compound  space group  system  functional  remark  total magnetic moment per atom [μB per atom]  measured
Ca3Mn2TiO8  P1  -  PBE+U  -  0.29  -
Mg2MnZnO4  P4mm  -  DFT (PBEsol)  not the ground state  0.59  -
Na2Cr2O3F2  C2/m  -  PBE+U  -  0.67  -
bismuth nickelate  R3c  -  DFT (PBE)  -  0.15  -
gupeiite (triiron silicide)  -  -  AM05  -  1.22  saturation moment per atom = 1.15 μB (D0_3, polycrystal, 300 K, MPMS magnetometry)
Rb4AgFeF8  C2/m  uniaxially strained by -1% along [010]  DFT (PBEsol)  not the ground state; doubtful: the k-mesh, or the interpolation on it, may be too coarse  0.32  -
Fe2Co3Pt  Cmmm  -  DFT (PBE)  -  1.84  -
VGe3  Pm-3n  +2.4% uniaxial strain along [111], other dimensions held  SCAN  -  0.52  -